* tetragonal (P42/nmc) Hf0.5Zr0.5O2 with Al on 3.12% of the cation sites, Gd on 3.12% of the cation sites and compensating vacancies on 1.56% of the O sites, stress-free, one quasi-random Hf15Zr15AlGdO63 cell: r2SCAN+rVV10 Born effective charge Z* of Al (average) 3.18 e, Born effective charge Z* of Hf (average) 5.23 e, Born effective charge Z* of Zr (average) 5.35 e, Born effective charge Z* of Gd (average) 4.05 e, Born effective charge Z* of O (average) -2.63 e
* tetragonal (P42/nmc) HfO2 with Al on 6.25% of the cation sites and W on 3.12% of the cation sites, stress-free, one quasi-random Hf29Al2WO64 cell: r2SCAN+rVV10 (remark: the tetragonal cell is distorted, and is tetragonal only on average) Born effective charge Z* of Al (average) 3.22 e, Born effective charge Z* of Hf (average) 5.17 e, Born effective charge Z* of W (average) 6.57 e, Born effective charge Z* of O (average) -2.55 e
* t-phase ZrO2 (space group P42/nmc) with 3.12 cation% Al and 3.12 cation% V, fully relaxed Zr30AlVO64 supercell, one special quasi-random structure: r2SCAN+rVV10 Born effective charge Z* of Al (average) 3.30 e, Born effective charge Z* of Zr (average) 5.44 e, Born effective charge Z* of V (average) 4.93 e, Born effective charge Z* of O (average) -2.68 e